{"formula": "Sc2Se2S", "sg": "C2/m", "case": "interstitial H", "xc": "the study of a defect in DD-RSH-CAM (with r²SCAN's lattice and size correction)", "defect's donor level by DD-RSH-CAM, below the conduction-band bottom [eV]": 0.13, "defect's acceptor level by DD-RSH-CAM, above the valence-band top [eV]": 1.69, "defect's deepest level by DD-RSH-CAM, from the nearer band edge [eV]": 0.13, "formation energy of interstitial H⁺ at the valence-band top, from H2 gas, by DD-RSH-CAM [eV]": 0.15}
{"formula": "Li4NbO12Ta3", "sg": "R3", "case": "hafnium substitutional on niobium (Hf_Nb)", "xc": "the study of a defect in DD-RSH-CAM (with r²SCAN's lattice and size correction)", "defect's donor level by DD-RSH-CAM, below the conduction-band bottom [eV]": 4.59, "defect's acceptor level by DD-RSH-CAM, above the valence-band top [eV]": 1.90, "defect's deepest level by DD-RSH-CAM, from the nearer band edge [eV]": 1.90}
{"formula": "Li5O5Ta", "sg": "C2/m", "case": "titanium substitutional on tantalum (Ti_Ta)", "xc": "the study of a defect in DD-RSH-CAM (with r²SCAN's lattice and size correction)", "defect's donor level by DD-RSH-CAM, below the conduction-band bottom [eV]": 5.13, "defect's acceptor level by DD-RSH-CAM, above the valence-band top [eV]": 2.45, "defect's deepest level by DD-RSH-CAM, from the nearer band edge [eV]": 2.45}
{"formula": "As4Se3", "sg": "Pnma", "case": "hydrogen interstitial (H_i)", "xc": "the study of a defect in DD-RSH-CAM (with r²SCAN+rVV10's lattice and size correction)", "defect's donor level by DD-RSH-CAM, below the conduction-band bottom [eV]": 1.30, "defect's acceptor level by DD-RSH-CAM, above the valence-band top [eV]": 1.73, "defect's deepest level by DD-RSH-CAM, from the nearer band edge [eV]": 1.26, "formation energy of interstitial H⁺ at the valence-band top, from H2 gas, by DD-RSH-CAM [eV]": 0.45}
{"formula": "GeP4SnZn2", "sg": "I-4", "case": "interstitial phosphorus (P_i)", "xc": "the study of a defect in DD-RSH-CAM (with r²SCAN's lattice and size correction)", "defect's donor level by DD-RSH-CAM, below the conduction-band bottom [eV]": 0.83, "defect's acceptor level by DD-RSH-CAM, above the valence-band top [eV]": 1.21, "defect's deepest level by DD-RSH-CAM, from the nearer band edge [eV]": 0.83}
{"formula": "ordered Ge0.25Si0.75", "sg": "P-4m2", "case": "carbon interstitial (C_i)", "xc": "the study of a defect in DD-RSH-CAM (with r²SCAN's lattice and size correction)", "defect's donor level by DD-RSH-CAM, below the conduction-band bottom [eV]": 0.60, "defect's deepest level by DD-RSH-CAM, from the nearer band edge [eV]": 0.29}
{"formula": "zinc-blende GaAs", "sg": "F-43m", "case": "interstitial N", "xc": "the study of a defect in DD-RSH-CAM (with r²SCAN's lattice and size correction)", "defect's donor level by DD-RSH-CAM, below the conduction-band bottom [eV]": 1.18, "defect's deepest level by DD-RSH-CAM, from the nearer band edge [eV]": 0.60}
{"formula": "Ag2CdSnSe3S", "sg": "Cm", "case": "Sn on Ag's site", "xc": "a hydrogen-like model (on r²SCAN+rVV10's band mass)", "remark": "a hydrogen-like estimate", "defect's donor level by DD-RSH-CAM, below the conduction-band bottom [eV]": 0.01}
{"formula": "monoclinic Dy2O3", "sg": "C2/m", "case": "fluorine interstitial (F_i)", "xc": "the study of a defect in DD-RSH-CAM (with r²SCAN's lattice and size correction)", "remark": "4f levels left out", "defect's donor level by DD-RSH-CAM, below the conduction-band bottom [eV]": 4.63, "defect's acceptor level by DD-RSH-CAM, above the valence-band top [eV]": 2.23, "defect's deepest level by DD-RSH-CAM, from the nearer band edge [eV]": 2.23}
{"formula": "Ag2AlBS4", "sg": "I-4", "case": "interstitial Cl", "xc": "the study of a defect in DD-RSH-CAM (with r²SCAN's lattice and size correction)", "defect's donor level by DD-RSH-CAM, below the conduction-band bottom [eV]": 2.16, "defect's acceptor level by DD-RSH-CAM, above the valence-band top [eV]": 1.59, "defect's deepest level by DD-RSH-CAM, from the nearer band edge [eV]": 1.59}
{"formula": "dehydroxylated pyrophyllite (Al2O11Si4)", "case": "boron substitutional on silicon (B_Si)", "xc": "the study of a defect in DD-RSH-CAM (with r²SCAN+rVV10's lattice and size correction)", "defect's donor level by DD-RSH-CAM, below the conduction-band bottom [eV]": 8.20, "defect's acceptor level by DD-RSH-CAM, above the valence-band top [eV]": 3.34, "defect's deepest level by DD-RSH-CAM, from the nearer band edge [eV]": 3.34}
{"formula": "rutile O2Sn", "case": "interstitial oxygen (O_i)", "xc": "the study of a defect in DD-RSH-CAM (with r²SCAN's lattice and size correction)", "defect's donor level by DD-RSH-CAM, below the conduction-band bottom [eV]": 2.23, "defect's deepest level by DD-RSH-CAM, from the nearer band edge [eV]": 1.92}
{"formula": "ordered Mg0.25Hg0.75S", "sg": "P-43m", "case": "oxygen interstitial (O_i)", "xc": "the study of a defect in DD-RSH-CAM (with r²SCAN+rVV10's lattice and size correction)", "defect's donor level by DD-RSH-CAM, below the conduction-band bottom [eV]": 0.86, "defect's deepest level by DD-RSH-CAM, from the nearer band edge [eV]": 0.84}
{"formula": "CdHg2S3", "sg": "Cc", "case": "cadmium vacancy (V_Cd)", "xc": "the study of a defect in DD-RSH-CAM (in r²SCAN+rVV10's lattice)", "defect's donor level by DD-RSH-CAM, below the conduction-band bottom [eV]": 0.36}
{"formula": "O4SiZn2", "sg": "Pbca", "case": "aluminum substitutional on silicon (Al_Si)", "xc": "the study of a defect in DD-RSH-CAM (with r²SCAN's lattice and size correction)", "defect's donor level by DD-RSH-CAM, below the conduction-band bottom [eV]": 4.98, "defect's acceptor level by DD-RSH-CAM, above the valence-band top [eV]": 2.84, "defect's deepest level by DD-RSH-CAM, from the nearer band edge [eV]": 2.84}
{"formula": "CsIO3", "sg": "R3m", "case": "sulfur interstitial (S_i)", "xc": "the study of a defect in DD-RSH-CAM (with r²SCAN's lattice and size correction)", "defect's donor level by DD-RSH-CAM, below the conduction-band bottom [eV]": 0.84, "defect's deepest level by DD-RSH-CAM, from the nearer band edge [eV]": 1.18}
{"formula": "ordered Sb2Se2.625S0.375", "sg": "P-1", "case": "carbon interstitial (C_i)", "xc": "the study of a defect in DD-RSH-CAM (on r²SCAN+rVV10's structures)", "defect's donor level by DD-RSH-CAM, below the conduction-band bottom [eV]": 0.74, "defect's acceptor level by DD-RSH-CAM, above the valence-band top [eV]": 0.83, "defect's deepest level by DD-RSH-CAM, from the nearer band edge [eV]": 0.69}
{"formula": "Se2O5", "sg": "P21/c", "case": "As on Se's site", "xc": "the study of a defect in DD-RSH-CAM (with r²SCAN+rVV10's lattice and size correction)", "defect's donor level by DD-RSH-CAM, below the conduction-band bottom [eV]": 6.34, "defect's acceptor level by DD-RSH-CAM, above the valence-band top [eV]": 2.32, "defect's deepest level by DD-RSH-CAM, from the nearer band edge [eV]": 2.32}
{"formula": "β-Ga2O3", "sg": "C2/m", "case": "N on O's site", "xc": "the study of a defect in DD-RSH-CAM (with r²SCAN's lattice and size correction)", "defect's donor level by DD-RSH-CAM, below the conduction-band bottom [eV]": 3.16, "defect's acceptor level by DD-RSH-CAM, above the valence-band top [eV]": 4.32, "defect's deepest level by DD-RSH-CAM, from the nearer band edge [eV]": 2.57}
{"formula": "2H beta-GaSe", "case": "fluorine interstitial (F_i)", "xc": "the study of a defect in DD-RSH-CAM (in r²SCAN+rVV10's lattice)", "defect's donor level by DD-RSH-CAM, below the conduction-band bottom [eV]": 1.12, "defect's acceptor level by DD-RSH-CAM, above the valence-band top [eV]": 1.07, "defect's deepest level by DD-RSH-CAM, from the nearer band edge [eV]": 1.07}
{"formula": "Al2As4Sr3", "sg": "C2/c", "case": "hydrogen interstitial (H_i)", "xc": "the study of a defect in DD-RSH-CAM (with r²SCAN+rVV10's lattice and size correction)", "defect's donor level by DD-RSH-CAM, below the conduction-band bottom [eV]": 1.28, "defect's acceptor level by DD-RSH-CAM, above the valence-band top [eV]": 0.64, "defect's deepest level by DD-RSH-CAM, from the nearer band edge [eV]": 0.64, "formation energy of interstitial H⁺ at the valence-band top, from H2 gas, by DD-RSH-CAM [eV]": 0.72}
{"formula": "wurtzite ZnTe", "sg": "P63mc", "case": "interstitial Pd", "xc": "the study of a defect in DD-RSH-CAM (with r²SCAN+rVV10's lattice and size correction)", "defect's donor level by DD-RSH-CAM, below the conduction-band bottom [eV]": 2.63, "defect's deepest level by DD-RSH-CAM, from the nearer band edge [eV]": 0.20}
{"formula": "ordered GaAl2O5", "sg": "Pnnm", "case": "nitrogen substitutional on oxygen (N_O)", "xc": "the study of a defect in DD-RSH-CAM (with r²SCAN's lattice and size correction)", "defect's donor level by DD-RSH-CAM, below the conduction-band bottom [eV]": 5.59, "defect's acceptor level by DD-RSH-CAM, above the valence-band top [eV]": 5.35, "defect's deepest level by DD-RSH-CAM, from the nearer band edge [eV]": 2.89}
{"formula": "Ga2GeI8", "sg": "C2/m", "case": "magnesium interstitial (Mg_i)", "xc": "the study of a defect in DD-RSH-CAM (with r²SCAN+rVV10's lattice and size correction)", "defect's donor level by DD-RSH-CAM, below the conduction-band bottom [eV]": 1.44, "defect's deepest level by DD-RSH-CAM, from the nearer band edge [eV]": 1.44}
{"formula": "F2NP", "sg": "Cmc2_1", "case": "silicon substitutional on phosphorus (Si_P)", "xc": "the study of a defect in DD-RSH-CAM (with r²SCAN+rVV10's lattice and size correction)", "defect's donor level by DD-RSH-CAM, below the conduction-band bottom [eV]": 8.92, "defect's acceptor level by DD-RSH-CAM, above the valence-band top [eV]": 3.66, "defect's deepest level by DD-RSH-CAM, from the nearer band edge [eV]": 3.66}
{"formula": "GeSeS", "sg": "P21/c", "case": "Cl on S's site", "xc": "the study of a defect in DD-RSH-CAM (with r²SCAN+rVV10's lattice and size correction)", "defect's donor level by DD-RSH-CAM, below the conduction-band bottom [eV]": 1.31, "defect's acceptor level by DD-RSH-CAM, above the valence-band top [eV]": 2.47, "defect's deepest level by DD-RSH-CAM, from the nearer band edge [eV]": 1.31}
{"formula": "epsilon-InSe", "sg": "P-6m2", "case": "Se on In's site", "xc": "the study of a defect in DD-RSH-CAM (with r²SCAN+rVV10's lattice and size correction)", "defect's donor level by DD-RSH-CAM, below the conduction-band bottom [eV]": 1.31}
{"formula": "InSiTe3", "sg": "P-31m", "case": "sodium substitutional on silicon (Na_Si)", "xc": "the study of a defect in DD-RSH-CAM (with r²SCAN+rVV10's lattice and size correction)", "defect's donor level by DD-RSH-CAM, below the conduction-band bottom [eV]": 0.45, "defect's acceptor level by DD-RSH-CAM, above the valence-band top [eV]": 0.61, "defect's deepest level by DD-RSH-CAM, from the nearer band edge [eV]": 0.45}
{"formula": "alpha-Ge3N4", "case": "aluminum substitutional on germanium (Al_Ge)", "xc": "the study of a defect in DD-RSH-CAM (with r²SCAN's lattice and size correction)", "defect's donor level by DD-RSH-CAM, below the conduction-band bottom [eV]": 3.89, "defect's acceptor level by DD-RSH-CAM, above the valence-band top [eV]": 1.36, "defect's deepest level by DD-RSH-CAM, from the nearer band edge [eV]": 1.36}
{"formula": "As4In2SnZn", "sg": "I-42m", "case": "arsenic-on-indium antisite (As_In)", "xc": "the study of a defect in DD-RSH-CAM (with r²SCAN+rVV10's lattice and size correction)", "defect's donor level by DD-RSH-CAM, below the conduction-band bottom [eV]": 0.03, "defect's deepest level by DD-RSH-CAM, from the nearer band edge [eV]": 0.35}
{"formula": "Cd3ZnSe4", "sg": "P-43m", "case": "interstitial Cd", "xc": "the study of a defect in DD-RSH-CAM (with r²SCAN+rVV10's lattice and size correction)", "defect's donor level by DD-RSH-CAM, below the conduction-band bottom [eV]": 0.07, "defect's deepest level by DD-RSH-CAM, from the nearer band edge [eV]": 0.07}
{"formula": "Ho3O6Sc", "sg": "R-3", "case": "hydrogen interstitial (H_i)", "xc": "the study of a defect in DD-RSH-CAM (with r²SCAN's lattice and size correction)", "remark": "4f levels left out", "defect's donor level by DD-RSH-CAM, below the conduction-band bottom [eV]": 2.63, "defect's acceptor level by DD-RSH-CAM, above the valence-band top [eV]": 4.81, "defect's deepest level by DD-RSH-CAM, from the nearer band edge [eV]": 2.63, "formation energy of interstitial H⁺ at the valence-band top, from H2 gas, by DD-RSH-CAM [eV]": -3.04}